Calculated properties

ωB97M-V/C-PCM//B3LYP-D4 with no outer waters run on ligand-exchange equilibrium [MoO(O2)2(H2O)2] + H2O2 ⇌ [MoO(H2O2)(O2)2(H2O)] + H2O in water, ligand, in any protonation state: peroxide (remark: not checked against measurements, and ωB97M-V/SMD's mean absolute error on binding constants is 8.1 log units) finished: log10 equilibrium constant (25 °C) = -3.5
HSE06 ΔSCF on r2SCAN+rVV10 geometries run on silanol-terminated SiO2 (α-cristobalite, (101) face) with 4.9 single ≡Si–OH sites per nm², Hf atom (in C2H7HfO2S; bonded to 2 O and S, and to 2 O of the surface) of the adsorbed product of the step O-Hf(OMe)3* + H2S → O-Hf(OMe)2(SH)* + MeOH (earlier: Hf(OMe)4 monomer binds at O-H and loses OMe as MeOH), adsorbed at an areal density of 0.61/nm² (remark: not checked against measurements; the product may have lower forms; less sure for a transition metal in a compound) finished: core-level Hf 4f7/2 binding-energy shift (relative to Hf bonded to 4 O in gaseous Hf(OMe)4) = 0.67 eV
r2SCAN on r2SCAN+rVV10 geometries run on clean Ru(0001) surface, S atom (in C2H5S; bonded to C, and to 3 Ru of the surface) of the adsorbed product of the step EtSH → SEt* + H* (EtSH dissociates at a bond to H), adsorbed at an areal density of 0.99/nm² (remark: the product may have lower forms) finished: ground-state Bader charge of S = -0.33 e, Bader charge on S in the core-hole state, including the charge of the hole = -0.37 e, Bader electrons gained by the adsorbate upon core-hole creation (overestimates the charge transfer) = 0.89
r2SCAN on r2SCAN+rVV10 geometries run on vacuum-separated HfO2 (001) slab containing 6 cation planes and constructed from the antipolar orthorhombic structure (space group Pbca), indices for (a, b, c) = (10.0, 5.2, 5.0) Å, substitutional NH on O sites, 2 per 52 Å² on each side (remark: not checked against measurements) finished: E_surf (mean of both faces, relative to the crystal and free NH3 and H2O at 0 K) = 2.35 J/m², E − E_ref (ref.: bulk monoclinic P21/c with isolated NH3 and H2O at 0 K) = 680.4 meV per cation, ΔE_bulk of the parent phase relative to the m-phase (P21/c) = 44.1 meV per cation, energy of reaction of the bare film with NH3 to release H2O, per O replaced by NH (exothermic if negative) = 0.692 eV
r2SCAN meta-GGA run on amorphous In-Ga-Zn-O (In:Ga:Zn = 5:1:6), Zn atom (bonded to 4 O; 3.45 Å from the defect) at interstitial H (charge +1; as a hydroxyl; nearest metals In at 2.6 Å, In at 2.6 Å, In at 2.7 Å, In at 2.8 Å and Zn at 3.5 Å) (remark: not checked against measurements; a learned potential made the glass; includes a lasting rearrangement of the glass; without the cell's charged background, about 0.2 eV higher per unit of positive charge; with the core hole its sign may differ) finished: ΔEB(Zn 1s, initial state) with respect to the pristine-film Zn average = -0.18 eV, Zn 1s BE shift (initial state only, same atom, defective minus pristine) = -0.18 eV
r2SCAN+rVV10 run on Mo(110), with half a layer of O in threefold hollows (2×1), etch step *Mo + *OH + HF(g) → *Mo-F + H2O(g) (HF turning OH into H2O; once the site has reacted with 1 HF), surface area of 1.12 nm² per cell finished: interatomic Mo-F distance in the activated complex (bond made by the reaction) = 2.13 Å, interatomic O-H distance in the activated complex (bond made by the reaction) = 1.06 Å, fluorine-hydrogen distance in the transition-state geometry, for the bond that breaks = 1.33 Å, length of the shortest of 3 scissile O-Mo bonds in the transition-state geometry = 2.28 Å, length of the longest of 3 scissile O-Mo bonds in the transition-state geometry = 3.32 Å, lower bound on the imaginary frequency of the transition state = 109 cm-1
HSE06 ΔSCF on r2SCAN+rVV10 geometries run on clean amorphous InGaZnO4 surface, N atom (in C8H24N4Ta; bonded to 2 C and Ta, and to Ga of the surface) of the adsorbed product of the step Ta(NMe2)5 → Ta(NMe2)4* + NMe2*, adsorbed at an areal density of 0.86/nm² (remark: its lab check passed, but had no case like this; one small patch, and a learned potential made the glass; the product may have lower forms) finished: N 1s core-electron binding energy (CEBE) from the adsorbate-free substrate's vacuum level on a scale anchored to one measured line = 404.46 eV
LAK on r2SCAN geometries run on amorphous In-Ga-Zn-O (In:Ga:Zn = 1:2:1), O atom (bonded to 2 In and 1 Ga; 3.63 Å from the defect) at interstitial H (charge -1; as H on metal; nearest metals Zn at 1.7 Å, In at 2.0 Å, In at 2.6 Å, Zn at 3.0 Å and Ga at 3.1 Å) (remark: such values missed their lab check; a learned potential made the glass; usually not the lowest form at this charge) finished: NQCC C_Q for ¹⁷O = -4.34 MHz
ωB97M-V//ωB97X-D3(BJ) run on gas-phase formation of AlF2I and SiH2FI from AlF3 and SiH2I2 via ligand exchange finished: quantum tunnelling correction factor at 100 °C from the Eckart model for the highest transition state = 1, quantum tunnelling correction factor at 200 °C from the Eckart model for the highest transition state = 1, quantum tunnelling correction factor at 300 °C from the Eckart model for the highest transition state = 1, quantum tunnelling correction factor at 400 °C from the Eckart model for the highest transition state = 1
LC-ωPBE-D3(BJ)/SMD//B3LYP-D4 with no outer waters and a literature proton hydration energy run on reaction [Ce(HO2)2(H2O)5]⁺(aq) ⇌ [Ce(HO2)2(OH)(H2O)4](aq) + H⁺(aq), ligand, in any protonation state: peroxide (remark: the same calculation in ωB97M-V/SMD missed its lab check; the method's mean absolute error on like measurements is 4.1 log units) finished: pK_a at 25 °C = 16.4
optB88-vdW//rev-vdW-DF2 run on adsorbed SiF2 on Ir(111) (remark: the same calculation in rev-vdW-DF2 missed its lab check) finished: binding energy to the surface (negative if bound) = -3.11 eV, formation energy E_f with respect to gaseous HF, SiH4 and H2 = -4.31 eV
PBEsol + Boltzmann transport run on tetragonal Ta3B2 (P4/mbm) (remark: the same calculation in r2SCAN missed its lab check) finished: phonon-limited electrical resistivity along a at 295 K = 10.4 μΩ-cm, electron-phonon resistivity at 295 K along [001] = 6.12 μΩ-cm, direction-averaged phonon-limited resistivity at 295 K = 8.41 μΩ-cm
HSE06 on r2SCAN+rVV10 geometries run on monoclinic (P21/c) ZrO2 with Ti on 12.5% of the cation sites, clamped to the polar phase's (111) plane at -2% biaxial strain, in its own lowest orientation, one quasi-random Zr28Ti4O64 cell (remark: not checked against measurements; the monoclinic phase is strongly distorted) finished: calculated energy band gap (counting any defect levels) = 4.90 eV
ωB97M-V//r2SCAN+rVV10 run on CH2F2 adsorbed on the hydroxylated α-Al2O3 (0001) surface (15.3 bridging OH nm⁻²), undissociated, 0.73 molecules/nm² (remark: not checked against measurements) finished: ΔE_ads (negative means binding) = -0.37 eV
HSE06 hybrid DFT run on aluminum on the gallium site with added hydrogen near the interface of a-Al2O3 on a-InGa3Zn2O8, within non-crystalline InGa3Zn2O8, 2.1 Å from interface no. 1 (remark: one site in one model; not checked against measurements) finished: energy change on passivation, atoms exchanged with H2 molecules, Fermi level at midgap of amorphous InGa3Zn2O8 (negative if exothermic) = -1.87 eV
harmonic transition-state theory on rev-vdW-DF2 run on *Rh(CH2CHCH2) → *Rh(CH2CHCH) + *H over Rh(211) (remark: this method missed its lab check on barriers) finished: log10 of the rate constant of the forward reaction in s⁻¹ at 200 °C = 9.3, log10 of the rate constant of the forward reaction in s⁻¹ at 300 °C = 9.9, log10 of the rate constant of the forward reaction in s⁻¹ at 400 °C = 10.3, log10 of the reverse rate constant in s⁻¹ at 300 °C, per site at unit coverages = 8.8
scalar-relativistic r2SCAN run on free pair of neutral neon and bismuth atoms, head-on approach along the lowest potential curve found, at the stated c.m. energy (remark: not checked against measurements) finished: apsis of the collision at 300 eV = 0.776 Å, apsis of the collision at 1000 eV = 0.543 Å, apsis of the collision at 3000 eV = 0.3709 Å
HSE06 on r2SCAN+rVV10 geometries run on 4-layer stack of GaSe in AbbA BccB AbbA BccB stacking, site letters run upward through the stack, cations lowercase and anions uppercase (remark: not checked against measurements) finished: difference in mean electrostatic potential at the atomic sites (layer 2 minus layer 1, counted from the bottom) = -7.6 mV, difference in mean electrostatic potential at the atomic sites (layer 3 minus layer 2, counted from the bottom) = 16.2 mV, difference in mean electrostatic potential at the atomic sites (layer 4 minus layer 3, counted from the bottom) = -23.5 mV
r2SCAN meta-GGA run on 180° DW on (100) in o-Hf0.5Zr0.5O2 (Pca21), with the tetragonal pattern kept and the polar layers in register, cations ordered in planes that alternate along a (remark: not checked against measurements) finished: domain-wall energy = 220.4 mJ/m², rigid-wall hopping barrier for one step, O staying in its cation tetrahedron = 105.4 mJ/m², polarization change across the domain wall, O staying in its cation tetrahedron = 103.9 μC/cm²
DFT (PBEsol) run on B1-MgO/B1-CaO (110) superlattice, 2 and 2 cation planes in turn, stress-free, space group Pmmn, pseudocubic axes a ≤ b (remark: the same calculation in r2SCAN+rVV10 missed its lab check) finished: frequency of the a-polarised soft phonon = 260 cm-1, ω_soft (E ∥ b) = 260 cm-1, c-axis soft-mode frequency = 125 cm-1, soft-mode share of the a-axis lattice permittivity = 0.34, soft-mode fraction of the ionic dielectric constant along b = 0.34, soft-mode fraction of the ionic dielectric constant along c = 0.92
LAK on r2SCAN geometries run on amorphous In-Ga-Zn-O (In:Ga:Zn = 1:1:2), Zn atom (bonded to 4 O at 1.93 to 2.04 Å), quenched, defect-free, sample ID 6 (remark: such values missed their lab check; a learned potential made the glass) finished: ⁶⁷Zn quadrupolar coupling constant C_Q = 14.4 MHz
PBE0-D3(BJ)//ωB97X-D3(BJ) run on the gas-phase dissociative ionization e⁻ + HfMeCl3 → HfMeCl2⁺ + Cl + 2 e⁻ (remark: not checked against measurements) finished: thermochemical onset at 0 K = 12.58 eV
PBE0-D3(BJ)/SMD//B3LYP-D4 run on Ge-Si bond breaking by H2O in the water-solvated GeH(GeH3)(SiH3)-SiH3 cluster model of SiGe, microsolvated by 3 additional waters, in pure water, direct adduct-free channel (remark: this method missed its lab check; ωB97M-V's barriers for Ge and SiGe are far above those from measured etch rates) finished: largest free energy barrier at 25 °C measured from the reactants or any preceding minimum = 197.9 kJ mol⁻¹, log10 of the Eyring rate constant per bond (s⁻¹) in pure water at 25 °C = -21.9
r2SCAN meta-GGA run on t-Hf0.5Zr0.5O2 (space group P42/nmc) co-doped with 6.25% Gd and 3.12% Ce on cation sites plus 1.56% compensating V_O per O site, stress-free, Zr15Hf14Gd2CeO63 SQS supercell, one configuration (remark: the same calculation in r2SCAN+rVV10 missed its lab check; the tetragonal cell is distorted, and is tetragonal only on average) finished: mean static relative permittivity at constant strain = 45.9, minimum principal value of the static relative permittivity tensor at fixed strain = 22.2, intermediate principal value of the clamped static dielectric tensor = 49.7, maximum principal value of the clamped static dielectric tensor (constant strain) = 65.7